Simulation summary

Q: What does LDA give for a bilayer of MoSiGeN4 (N-Si-N-Mo-N-Ge-N from the bottom) on MoSiGeN4 (N-Ge-N-Mo-N-Si-N from the bottom) sliding from AbBcBbA BcCaCcB to AbBcBbA CaAbAaC stacking (sites lettered from the bottom, anions in capitals) (remark: not checked against measurements)?
A: The shear-type domain boundary energy (Frenkel-Kontorova) is 1.476 eV/nm, the line energy of a tensile domain wall in the Frenkel-Kontorova model is 2.516 eV/nm and the FK-model width of a tensile domain boundary is 12.07 nm.

Q: What does LDA give for WSSe (Se-W-S upward) sliding atop WSSe (S-W-Se upward) from AbA BcB to AbA CaC stacking (at +2% biaxial strain, sites lettered from the bottom, anions in capitals) (remark: not checked against measurements)?
A: The shear-type domain boundary energy (Frenkel-Kontorova) is 0.995 eV/nm, the line energy of a tensile domain wall in the Frenkel-Kontorova model is 1.568 eV/nm and the FK-model width of a tensile domain boundary is 5.95 nm.